Calculated properties

When NiAl grown by thermal ALD on Al-terminated NiAl(100) with the pulse sequence NiCp(NO) → Al(CH$_{3}$)$_{3}$ (doses: 10 Pa for 2 s then 100 Pa for 10 s, with 5 s purges) is calculated with a mean-field microkinetic model on rev-vdW-DF2 (worse than guessing on published processes) (remark: this model missed its lab check; growth from the precursor alone may be false; the precursor already loosens a ligand as it lands; the model has no sink for the precursor's carbon, so any that stays limits growth; saturation is unsure, as dense layers rebuild the surface; the cycles deposit an excess of the co-reactant's metal, with solid C favoured; the co-reactant alone keeps depositing its own metal), the net areal density of Al atoms added per cycle at 400 °C is 2.2 atoms/nm² and the net areal density of Ni atoms added per cycle at 400 °C is 0.0093 atoms/nm².
When an In atom (bonded to 6 O; 3.53 Å from the defect) at an O vacancy with one H 3.5 Å away (charge -1; as H on metal; the missing O was bonded to 3 In and 1 Ga; the metals nearest to the vacant site are In at 1.6 Å, In at 1.8 Å, In at 2.2 Å, Zn at 3.5 Å and Ga at 3.6 Å) in glassy InGaZnO$_{4}$ is calculated with r²SCAN (remark: not checked against measurements; a learned potential made the glass; metals trap two of the electrons, and in HSE06 such forms are almost never as stable as charge +1; without the cell's charged background, about 0.2 eV higher per unit of positive charge; with the core hole its sign may differ), the initial-state chemical shift of the In 1s binding energy from its mean in the defect-free film is -0.11 eV and the initial-state contribution to the In 1s binding energy shift, referenced to the same atom with no defect present is 0.07 eV.
We ran r2SCAN ΔSCF on r2SCAN+rVV10 geometries on a surface Si atom (bonded to 3 Si, and to Mo of the adsorbate; 0.4 Å below the adsorbate-free surface's top heavy atom) beside reacted MoO2Cl2 (split into ClMoO2 (on Si) and Cl (on Si)) on Si(100)-p(2×2) (clean, buckled dimers) (θ = 0.85 nm⁻²) (remark: its lab check passed, but had no case like this; other products may be lower) and found that its binding energy E$_{b}$ of the silicon 2p3/2 level with respect to the vacuum level of the surface without adsorbates (calibrated to one measured line) is 103.97 eV, its ΔE$_{B}$(Si 2p3/2) relative to the substrate line is -0.28 eV, its initial-state component of the Si 2p3/2 binding energy shift with respect to the substrate line is -0.30 eV and its Si 2p3/2 final-state shift vs. the substrate line is 0.02 eV.
When an O atom (bonded to 2 Ga and 1 Zn; 2.70 Å from the defect) at an O vacancy with one H 2.9 Å away (charge -1; as H on metal; the missing O was bonded to 3 Ga; the metals nearest to the vacant site are Ga at 1.5 Å, Ga at 1.6 Å, Ga at 2.1 Å, Ga at 3.1 Å and Ga at 3.5 Å) in amorphous GaZnO_x (Ga/Zn = 5/1) is calculated with r²SCAN (remark: not checked against measurements; a learned potential made the glass; metals trap two of the electrons; without the cell's charged background, about 0.2 eV higher per unit of positive charge; with the core hole its sign may differ), the initial-state chemical shift of the O 1s binding energy from its mean in the defect-free film is -0.45 eV and the initial-state contribution to the O 1s binding energy shift, referenced to the same atom with no defect present is -0.49 eV.
We ran RPBE on r2SCAN geometries on an K atom inserted into amorphous Ni$_{60}$Nb$_{40}$ (largest interstitial voids as initial sites, relaxed, arithmetic mean over sites) (remark: the same calculation in r2SCAN missed its lab check; a learned potential made the glass; single hops understate the barrier to diffusion) and found that its single-hop diffusion barrier, easiest hop is 1.51 eV.
We ran HSE06-D3(BJ)//r2SCAN+rVV10 on the reaction Sn(NH2)* + F* + NH3(g) → Sn(NH2)2* + HF(g) at a top Sn atom (originally bonded to 5 O and 1 F) on fluorinated rutile SnO2(110), with 9.3 F per nm² (1.29 nm² cell) (remark: not checked against measurements; a state may be metastable; sensitive to the slab's thickness) and found that its energy of reaction for ligand uptake is 1.89 eV.
We ran binary-encounter-Bethe (BEB) theory on Hartree-Fock orbitals with an ωB97M-V threshold on gaseous Ge(Me-amd)2 (name: bis(N,N'-dimethylacetamidinato)germanium) (remark: not checked against measurements) and found that its energy of the electron-impact ionisation cross-section maximum is 74 eV.
When a Ga atom (neighbours O at 1.83, 1.84, 1.87 and 1.92 Å; nearest metal In at 3.09 Å; 3.19 Å from the defect) at an O vacancy (charge +2; the missing O was bonded to 1 In, 2 Ga and 1 Zn; nearest metals In at 2.2 Å, Ga at 2.3 Å, Ga at 2.3 Å, Zn at 2.4 Å and Ga at 3.2 Å) in non-crystalline In–Ga–Zn oxide with [In]:[Ga]:[Zn] = 1:2:1 is calculated with HSE06 ΔSCF on r2SCAN geometries (remark: not checked against measurements; a learned potential made the glass; includes a lasting rearrangement of the glass; without the cell's charged background, about 0.2 eV higher per unit of positive charge), the XPS chemical shift ΔE$_{b}$ of the Ga 2p level relative to its mean in the defect-free film is 0.66 eV.
We ran r2SCAN with semicore states on an O atom (bonded to 3 In and 1 Ga at 1.92 to 2.43 Å) in amorphous In-Ga oxide (In:Ga = 2:1) (defect-free, quenched sample 4) (remark: such values missed their lab check; a learned potential made the glass) and found that its ¹⁷O NMR quadrupolar coupling parameter C_Q is 2.08 MHz.
We ran r2SCAN ΔSCF on r2SCAN+rVV10 geometries on a Cl atom (bonded to Hf; 4.6 Å above the adsorbate-free surface's top heavy atom) of intact adsorbed HfCl4 on α-quartz SiO$_{2}$(10$\bar{1}$0) carrying 7.6 nm⁻² of vicinal silanols (θ = 0.76 nm⁻²) (remark: its lab check passed, but had no case like this) and found that its binding energy E$_{b}$ of the chlorine 2p3/2 level with respect to the vacuum level of the surface without adsorbates (calibrated to one measured line) is 204.53 eV.
When the bimolecular oxidative-addition reaction between RhCl(CO)$_{2}$(g) and H$_{2}$S(g) producing RhH(SH)Cl(CO)$_{2}$(g) is calculated with PBE0-D3(BJ)//ωB97X-D3(BJ) (remark: the same calculation in ωB97M-V missed its lab check on activation energies), the activation enthalpy ΔH‡ at 298 K for the singlet pathway from isolated reactants is -37.3 kJ/mol.
We ran PBEsol on rescaled r2SCAN geometries on B at a vacancy trap on the Al sublattice of tetragonal Al$_{3}$Ru$_{2}$ (I4/mmm) (most favorable of the nonequivalent Al sites, B surrounded by 4 Ru and 1 Al, counting the cost of creating the vacancy, B supplied by B$_{2}$H$_{6}$ with H$_{2}$ evolution, Al chemical potential from its elemental phase) (remark: not checked against measurements) and found that its energy of solution ΔE$_{sol}$ (ZPE not included) is 1.20 eV and its solution energy including r2SCAN zero-point energy is 0.86 eV.
We ran r²SCAN on W replacing Sc at the coincidence interface between Al$_{3}$Sc(111) and Ru(0001) (0.87 nm² of interface per solute atom, supercell with 3:13 surface cells, rotation angle 16.1°, in-plane strains in Ru of 2.7% and 2.7%) (remark: not checked against measurements; an idealized interface, with no sites tried inside the Ru; the conductor would break within itself first) and found that its surface segregation energy of a substitutional solute from bulk Al$_{3}$Sc onto the Al$_{3}$Sc fracture surface (< 0 when bound) is -1.15 eV.
We ran HISS on an O vacancy capturing one H in amorphous In-La-O (In:La = 5:1) (average over sites, Fermi energy at the conduction band bottom, with respect to ½O$_{2}$ and ½H$_{2}$) (remark: a learned potential made the glass; not checked against measurements) and found that its formation energy in charge state +1 is 3.51 eV.
We ran r2SCAN + T-matrix on Cd on Al's site in alpha-Al2O3 (R-3c) (charge -1) (remark: not checked against measurements; the defect's scattering is probably a little low; a charged defect's resonance can depend on the cell's size) and found that its lowest resonant phonon-scattering frequency, sharp or broad, from the scattering phase shifts is 3.4 THz.
When the splitting of adsorbed Si$_{3}$H$_{8}$ into adsorbed SiH$_{3}$SiH$_{2}$SiH$_{2}$ and one hydrogen adatom on the silicon-terminated (210) face of HfSi (axis lengths b < c < a) is calculated with optB88-vdW//rev-vdW-DF2 (remark: the same calculation in rev-vdW-DF2 missed its lab check), the E$_{TS}$ relative to the gas-phase reactant is -2.00 eV.
We ran LAK on r2SCAN geometries on a Ga atom (bonded to 4 O at 1.82 to 1.89 Å) in non-crystalline In–Ga–Zn oxide with [In]:[Ga]:[Zn] = 2:3:1 (quenched sample no. 6, free of defects) (remark: such values missed their lab check; a learned potential made the glass) and found that its ⁷¹Ga quadrupole coupling constant (C_Q) is 8.7 MHz.
We ran optB86b-vdW on r2SCAN geometries on Ni diffusing by the vacancy mechanism in hexagonal vanadium(III) nitride (P$\bar{6}$m2) (occupying the V lattice site, associated with a missing V atom) (remark: not checked against measurements) and found that its E$_{b}$(solute–vacancy), with E$_{b}$ > 0 for attraction is 0.31 eV.
When the cleavage of SiH$_{3}$CH$_{3}$* into SiH$_{2}$CH$_{3}$* and H* on the (111) face of Ni/Si-terminated NiSi predosed with 1.3 iPr-amd per square nanometre (1.54 nm² cell, iPr-amd: N,N'-diisopropylacetamidinate) is calculated with RPBE//rev-vdW-DF2 (remark: only an estimate, as no saddle converged; the clean surface's cell may differ in width), the ΔE$_{TS}$ relative to the clean surface (gas-phase reference for both) is 0.61 eV.
When the gas-phase ion-pair formation e⁻ + VCl3(OEt) → VCl2(OEt)⁺ + Cl⁻ + e⁻ is calculated with CCSD(T)//ωB97X-D3(BJ) (remark: not checked against measurements; some of this molecule's thresholds have a large triples correction), the thermodynamic threshold energy at 0 K is 7.95 eV.
When interstitial H next to interstitial O in β-Ga2O3 (C2/m) (net spin 1 μB at charge 0 and 0 μB at charge -1, in a metastable form at charge 0) is calculated with HISS + one-dimensional multiphonon theory with HSE06 coupling (remark: one charge is never the lowest (negative U); such values missed their lab check badly, and real capture can be far faster), the direct multiphonon-emission cross section for conduction-band electron capture at room temperature, q = 0 is 2e-15 cm².
We ran r²SCAN on an O atom (bonded to 2 In and 2 Ga; 2.90 Å from the defect) at an O vacancy (charge +2; the missing O was bonded to 4 In; nearest metals In at 2.5 Å, In at 2.6 Å, In at 2.7 Å, In at 2.8 Å and Ga at 2.9 Å) in amorphous In-Ga oxide (In:Ga = 3:1) (remark: not checked against measurements; a learned potential made the glass; without the cell's charged background, about 0.2 eV higher per unit of positive charge; with the core hole its sign may differ) and found that its initial-state chemical shift of the O 1s binding energy from its mean in the defect-free film is 0.23 eV and its initial-state contribution to the O 1s binding energy shift, referenced to the same atom with no defect present is 0.22 eV.
We ran optB88-vdW//rev-vdW-DF2 on the AlClI* → AlCl* + I* step on Al-terminated D0₂₃-ZrAl$_{3}$(110) (remark: the same calculation in rev-vdW-DF2 missed its lab check) and found that its energy barrier for the surface reaction from the adsorbed initial state is 0.13 eV.
We ran ωB97M-V/SMD//B3LYP-D4 on the aqueous cleavage of the Si-C bond of SiF3-CH2NH2 (a cluster model of a low-k film, as made or after a plasma) by HF2⁻ (3 further explicit waters, etchant at 1 mol/L, associative path) (remark: this method missed its lab check) and found that its ΔG‡ component at 25 °C from the electronic energy in vacuum is 97.7 kJ/mol, its continuum solvation contribution to the Gibbs energy of activation at 25 °C is 40.6 kJ/mol, its zero-point component ΔE$_{ZPE}$ of the Gibbs activation energy at 25 °C is -15.0 kJ/mol, its thermal enthalpy term ΔH‡_therm of the Gibbs energy of activation at 25 °C is -0.7 kJ/mol and its −TΔ‡S (25 °C) is -0.1 kJ/mol.
We ran r²SCAN on hydrogen interstitial defect in a-In-Nb-O, In/Nb = 5/1 (-1 charge state, H–In and H–Nb bond lengths 1.90 and 2.12 Å, shortest H···O distance 2.46 Å) (remark: a learned potential made the glass; this method's wavenumbers just missed their lab check) and found that its highest harmonic vibrational frequency of H is 1372 1/cm and its Bader charge on H is -0.52 e.
We ran r2SCAN+rVV10 on Te on Se's site in MgZnSe2 (P-4m2) (an ordered alloy) and found that its shortest Te–Zn separation, defect charge +1 is 2.65 Å and its off-centre displacement of the Te atom at charge +1 is 0.09 Å.
When the band of the antisymmetric deformation of CH3 bonded to Al and Rh (mixed with the antisymmetric deformation of CH3 bonded to Al; the higher in wavenumber of 2 such; one mode per cell) at the reacting site before the step Cl* + AlMe2* → AlMe2Cl (earlier: AlMe2Cl monomer dissociates at its bond to Cl) on bare Rh(111) (1.0 nm² cell) is calculated with r2SCAN+rVV10 (remark: such values missed their lab check in r2SCAN+rVV10), the wave number (harmonic) is 1442 1/cm and the harmonic frequency with H replaced by D is 1041 1/cm.
When a defect pair of the P vacancy and Si incorporated on the In sublattice in ZB indium monophosphide (Cs-symmetric defect, net charge 0) is calculated with PBEsol at r2SCAN's lattice, the average Si–P bond length (3 bonds of the defect Si, 64-site supercell, single k-point) is 2.376 Å.
When the second intermediate in the aqueous cleavage of the Ga-O bond of Ga(OH)2(H2O)-OSn(OH)3 (a cluster model of an oxide of In, Ga, Zn or Sn, such as IGZO or ITO) by HF2⁻ (3 further explicit waters, etchant at 1 mol/L, a path on which the metal first binds the new group; at this point: with the bond whole and a new group other than water on the metal) is calculated with ωB97M-V/SMD//B3LYP-D4, the Ga-O WBO (bond to leaving group) is 0.44, the charge of the central Ga in Knizia's intrinsic atomic orbital scheme is 1.36 e and the leaving-oxygen IAO charge is -0.85 e.
We ran r²SCAN on Ga-site-doped GaSb (F-43m) with 2.7×10²⁰ Ge atoms per cm³ (1.56% of that sublattice) (periodically arranged neutral impurities, cell dimensions from r2SCAN+rVV10 for the undoped crystal, no spin-orbit interaction) (remark: not checked against measurements) and found that its free-electron-to-donor ratio n/N$_{D}$ is 1.
When niobium replacing one host atom in the outermost plane of the tungsten (100) surface is calculated with rev-vdW-DF2, the signed vertical distance of Nb above the clean slab's top atoms is 0.13 Å, the deviation of the niobium atom from the regular lattice position is 0.13 Å, the closest niobium–tungsten contact distance is 2.59 Å, the Nb Bader charge is 0.52 e and the maximum relaxation distance of any host atom is 0.06 Å.
When the reaction Si-OH + CH3OH → Si-OCH3 + H2O of one molecule with one Si-OH bond in OH-containing amorphous SiO$_{2}$ (OH/Si molar ratio 1/6, cell composition Si$_{36}$O$_{75}$H$_{6}$) (at one 1.61 Å bond picked as typical, with the attacked Si bonded to 4 O, and the leaving O to 1 H and 1 Si at an angle of 123° to the bond, in the product) is calculated with r2SCAN+rVV10 (remark: the glass is a bond-switching model), the Si···O separation of the attacked centre and the guest molecule's O is 1.60 Å.